| Formula | Symmetry | System | Functional | Remark | Result |
|---|---|---|---|---|---|
| amorphous InGaZnO4 (cooled at 3 K/ps) | - | O atom (bonded to 1 In, 2 Ga and 1 Zn at 1.87 to 2.51 Å), defect-free, quenched sample 3 | r²SCAN | such values missed their lab check; a learned potential made the glass | ¹⁷O NMR quadrupolar coupling parameter C_Q 3.89 MHz; asymmetry η_Q of the quadrupole coupling tensor 0.75 |
| a-In-Zn-O (cation ratio In:Zn = 1:3) | - | O atom (bonded to 1 In and 3 Zn at 1.97 to 2.46 Å), quenched structure 1, no defects | r²SCAN | such values missed their lab check; a learned potential made the glass | ¹⁷O NMR quadrupolar coupling parameter C_Q 4.44 MHz; asymmetry η_Q of the quadrupole coupling tensor 0.48 |
| Rh substituting for one Al atom at a depth of 4.4 Å in Al/Ir-terminated IrAl(110) | - | - | RPBE on rescaled rev-vdW-DF2 geometries | the same calculation in rev-vdW-DF2 missed its lab check on pure metals | substitution energy of Rh for Al relative to bulk Rh and bulk Al 3.29 eV |
| diamond cubic Si | Fd-3m | interstitial N, charge +1, no free-carrier scattering, 1e20 defects/cm³ | PBEsol (partly with r2SCAN force constants) + T-matrix and Boltzmann transport | the same calculation in r2SCAN missed its lab check on dopants that give free carriers; from a small supercell, whose images affect the defect strongly; rough, as an atom is too loosely held to be harmonic | mean defect-induced phonon scattering rate at 1 THz 1.1 ns⁻¹; mean defect-induced phonon scattering rate at 1.5 THz 19 ns⁻¹; mean defect-induced phonon scattering rate at 2 THz 240 ns⁻¹; mean defect-induced phonon scattering rate at 3 THz 98 ns⁻¹; mean defect-induced phonon scattering rate at 4 THz 100 ns⁻¹; mean defect-induced phonon scattering rate at 6 THz 95 ns⁻¹ |
| polar orthorhombic (Pca21) ZrO2 with La on 6.25% of the cation sites and Ta on 6.25% of the cation sites | - | stress-free, one quasi-random Zr28La2Ta2O64 cell | r²SCAN | not checked against measurements | ⟨ε_∞⟩ 5.05 |
| NiSi | No. 59 | top surface (001), transport along [100], monocrystalline, completely diffuse boundary scattering, cell chosen with a < b | r2SCAN + a Boltzmann size-effect model | not checked against measurements; its bulk resistivity comes from a calculation that missed its lab check | electrical resistivity as a 5 nm thin film at 295 K 20.8 μΩ·cm; electrical resistivity as a 10 nm thin film at 295 K 16.5 μΩ·cm; electrical resistivity as a 20 nm thin film at 295 K 13.9 μΩ·cm |
| amorphous In-Ga-Zn oxide (In:Ga:Zn = 1:3:6) | - | Zn atom (bonded to 3 O; to 4 O without the defect; 1.75 Å from the defect) at an O vacancy (charge 0; the missing O was bonded to 1 In and 2 Zn; nearest metals Zn at 1.6 Å, Zn at 1.7 Å, In at 1.9 Å, Zn at 3.0 Å and Zn at 3.0 Å) | LAK on r2SCAN geometries | such values missed their lab check; a learned potential made the glass; the sign means little, as η is near 1 | zinc-67 quadrupolar coupling C_Q -13.7 MHz |
| acetone adsorbed on dried amorphous SiO2, with strained, exposed Si and 1.4 free OH per nm² | - | molecular adsorption, coverage 0.69 nm⁻² | r2SCAN+rVV10 | one small patch, and a learned potential made the glass; the surface is metastable, as it has a lower form; at best metastable, as a reacted form is lower in r2SCAN+rVV10 | net charge of the adsorbed species by Bader partitioning 0.04 e; adsorption-induced vacuum level shift -1.26 eV |
| anatase-type TiO2 with a clean exposed (101) plane | - | ordered monolayer of the carboxylic acid C12H24O2 (R-COOH → RCOO* + H*, R = undecyl, H* on a surface anion), areal density 5.17 nm⁻², 2-molecule supercell | rev-vdW-DF2 | this kind of calculation missed its lab check; such tilts were far too large | avg. tail tilt vs. surface normal 31 degrees |
| the intermediate in the aqueous cleavage of the Si-Si bond of SiH2(OH)-SiH2PH2 (a cluster model of phosphorus-doped silicon) by HF | - | 3 further explicit waters, etchant at 1 mol/L, associative path; at this point: adduct | ωB97M-V/SMD//B3LYP-D4 | - | bond order (Wiberg) of the Si–Si linkage to the departing fragment 0.92; IAO partial charge of the central Si 0.97 e; leaving Si atom charge (IAO) 0.30 e; Wiberg bond index (WBI) for the new Si-F bond 0.35 |
| tetragonal P4mm KNbO3(001) slab between two Rh-terminated RhAl(001) contacts held at the same potential | - | 17 cation planes thick, ending in KO, CsCl-type RhAl strained to fit the film, abrupt single-domain model, at the interface that the polarization points toward | r2SCAN+rVV10 | not checked against measurements; the electrode is strained by up to 5.6% | distance along the interface normal from the film's last cations to the 1st electrode layer 2.51 Å; intralayer buckling of the electrode's 1st layer 0.21 Å; electrode Bader charge (half nearest the interface) 0.88 e/nm²; mean QTAIM charge of the outermost O atoms in the film -1.14 e; maximum O–cation rumpling at the film's termination (positive for O outward) 0.23 Å |
| cubic In2O3 | - | Ge_In-N_O associate, charge +3, spin 1/2, on the In site with 6 O at a mean 2.19 Å, about C1 symmetry, nucleus: In with 5 O at 2.12 to 2.15 Å, 2.88 Å from the atom with the most spin | r2SCAN on HSE06 geometries | the isotropic part lacks core polarization | isotropic hyperfine coupling constant a_iso for ¹¹⁵In -21.2 MHz; ¹¹⁵In anisotropic HF coupling A_aniso (A∥ = A_iso + 2A_aniso) 1.00 MHz |
| reaction H2* → 2 H* on Ru(0001) precovered with 0.6 cymene per nm² | - | 1.59 nm² cell, cymene: p-cymene | RPBE//rev-vdW-DF2 | the clean surface's cell may differ in width | ΔE_TS relative to the clean surface (gas-phase reference for both) 0.04 eV |
| hydroxylated rutile SnO2(110), with 4.7 terminal OH and 4.7 bridging OH per nm² | - | reaction O-GaMe2* + H2O → O-GaMe(OH)* + CH4 (co-reactant's ligand exchange; following O-H* + GaMe3 → O-GaMe2* + CH4; the grafted Ga is bonded to one O and one OH of the surface), 1.29 nm² cell | transition-state theory on r2SCAN+rVV10 | this method missed its lab check on barriers; sensitive to the slab's thickness | base-10 logarithm of the per-site rate (s⁻¹, per free site) of barrier crossing from the gas at 1 Torr and 100 °C -2.8; base-10 logarithm of the per-site rate (s⁻¹, per free site) of barrier crossing from the gas at 1 Torr and 200 °C -1.6; base-10 logarithm of the per-site rate (s⁻¹, per free site) of barrier crossing from the gas at 1 Torr and 300 °C -0.8; base-10 logarithm of the per-site rate (s⁻¹, per free site) of barrier crossing from the gas at 1 Torr and 400 °C -0.2; log10 k_ads→TS (k in s⁻¹) at 100 °C -2.4; log10 k_ads→TS (k in s⁻¹) at 200 °C 0.9 |
| single Ni adatom on monolayer MoS2 under 1.5% of biaxial tension | - | - | r2SCAN+rVV10 | this method missed its lab check on barriers | lowest hopping diffusion barrier 0.864 eV |
| interstitial Mn inside the layer in free-standing monolayer 2H-WSe2 | - | - | HSE | the same atoms are lower as another defect; such sites, shapes and spins missed their lab check | d_NN(Mn–Se), q = -1 2.31 Å; atomic charge of Mn by Bader partitioning, total charge -1 0.58 e |
| pristine NiAl(110) | - | reaction Hf(NMe2)4 → C8H23HfN4* + H* (by C-H scission; Hf(NMe2)4 = tetrakis(dimethylamido)hafnium) at a full inhibitor layer of aniline (bound by aniline → C6H6N* + ½ H2; 4.3 per nm²), surface cell area 0.92 nm² | rev-vdW-DF2//r2SCAN+rVV10 | not checked against measurements; the inhibitors move aside, over an unknown barrier | energy change of reaction from isolated reactants to adsorbed products 0.49 eV |
| tetragonal (P42/nmc) HfO2 with Ca on 3.12% of the cation sites and compensating vacancies on 1.56% of the O sites | - | clamped to the polar phase's (001) plane at -3% biaxial strain, in its own lowest orientation, one quasi-random Hf31CaO63 cell | r2SCAN+rVV10 | - | ⟨Z*⟩ of Ca 2.55 e; ⟨Z*⟩ of Hf 5.25 e; ⟨Z*⟩ of O -2.62 e |
| an extra Li atom in amorphous SiOₓ with x = 1.75 | - | charge +1, Fermi level at mid-gap, mean over cells' lowest sites | PBEsol on r2SCAN geometries | not checked against measurements; the glass is a bond-switching model | E_sol (ref. bulk Li) -1.01 eV; insertion energy relative to an isolated Li atom -2.68 eV |
| tBuCOOH adsorbed on hydroxylated monoclinic HfO2(-111), with 2.3 terminal OH and 2.3 bridging OH per nm² | - | coverage 0.76 per nm², reacted: split into C5H9O2 (on Hf) and H (on O), 1 O-H bond opened | ωB97M-V//r2SCAN+rVV10 | not checked against measurements; other products may be lower | adsorption energy of the reacted state relative to the gas-phase molecule (negative if exothermic) -2.76 eV |
| MgO | - | point defect Pt_i, growth conditions chosen to minimise the dopant's formation energy, Pt chemical potential 0 eV referenced to the element | r2SCAN with HSE06 band edges | a lower state may be missing; not checked against measurements | formation energy in the +1 charge state with the Fermi level at the valence band maximum 7.74 eV; formation energy in the 0 charge state with the Fermi level at the valence band maximum 10.53 eV; formation energy (E_F = E_g/2) 10.53 eV |
| Al2Cu | No. 140 | isolated 0.8 nm thick (100) slab, [001] transport at 300 K, 8-atomic-layer slab with two Al-terminated surfaces, each cleaved 1.09 Å above the underlying Al layer | PBEsol on rescaled r2SCAN geometries | not checked against measurements | Sharvin conductance per unit width 8.37 G₀/nm; Sharvin conductance per unit area 0.810 ×10¹⁵ S/m²; Sharvin conductance per unit area relative to the bulk value 0.708; CRTA conductivity divided by the bulk value at identical τ 0.754 |
| a-In-Zn-O (cation ratio In:Zn = 2:1) | - | In atom (neighbours O at 2.07, 2.15, 2.20, 2.20, 2.24 and 2.29 Å; nearest metal In at 3.00 Å; 3.66 Å from the defect) at an O vacancy (charge +1; the missing O was bonded to 2 In and 2 Zn; nearest metals In at 1.8 Å, Zn at 2.3 Å, Zn at 2.6 Å, In at 2.6 Å and Zn at 3.3 Å) | HSE06 on r2SCAN geometries | a learned potential made the glass; it may ionize in a larger cell; this form is never the stable one in HSE06 | s-like net spin within the atom's PAW radius 0.004 electrons; atomic p spin population (PAW sphere) 0.003 electrons; d-projected spin population within the atomic PAW sphere 0.002 electrons |
| near-interfacial V_O in an amorphous Al2O3/SiO2 bilayer, both layers amorphous | - | 5.2 Å into the amorphous Al2O3 from interface 1, total charge +1, reaction: H in the O vacancy → the vacancy + H on a nearby anion | HSE | one path at one site in one model; the products have a lower arrangement; not checked against measurements | E_a,rev 0.38 eV; ΔE_rxn 2.80 eV |